Calculations on MnFe2MgN (P4/mmm) with PBEsol+DMFT yield a largest long-lived d-shell local moment in the paramagnetic state of 2.014 μB and a highest instantaneous on-site magnetic moment of the d electrons of 2.641 μB.
Calculations on A15 niobium-tin with PBEsol+DMFT yield a largest long-lived d-shell local moment in the paramagnetic state of 0.165 μB, a highest instantaneous on-site magnetic moment of the d electrons of 1.747 μB and a quasiparticle mass renormalisation of 1.134.
Calculations on Sc2CoPb (P4/mmm) with PBEsol+DMFT yield a largest long-lived d-shell local moment in the paramagnetic state of 0.339 μB, a highest instantaneous on-site magnetic moment of the d electrons of 1.441 μB and a quasiparticle mass renormalisation of 1.331.
With PBEsol+DMFT, we obtain for Pt2NiAgAl6 (P3m1) a largest long-lived d-shell local moment in the paramagnetic state of 0.007 μB, a highest instantaneous on-site magnetic moment of the d electrons of 0.941 μB and a quasiparticle mass renormalisation of 1.028.
Calculations on Rh5Co (P4/mmm) (uniaxial strain ∥ [001]: -2%) with PBEsol+DMFT yield a largest long-lived d-shell local moment in the paramagnetic state of 0.924 μB, a highest instantaneous on-site magnetic moment of the d electrons of 1.726 μB and a quasiparticle mass renormalisation of 1.660.
With PBEsol+DMFT, we obtain for Ta2FeSi2 (P4/mbm) (under an applied pressure of 4 GPa) a largest long-lived d-shell local moment in the paramagnetic state of 0.067 μB, a highest instantaneous on-site magnetic moment of the d electrons of 1.683 μB and a quasiparticle mass renormalisation of 1.100.
Calculations on MgMnCu4Al2 (P4/mmm) with PBEsol+DMFT (remark: not the ground state) yield a largest long-lived d-shell local moment in the paramagnetic state of 3.354 μB and a highest instantaneous on-site magnetic moment of the d electrons of 3.526 μB.
Calculations on Fe4Co3Ni (Pmmm) with PBEsol+DMFT yield a largest long-lived d-shell local moment in the paramagnetic state of 2.310 μB and a highest instantaneous on-site magnetic moment of the d electrons of 2.616 μB.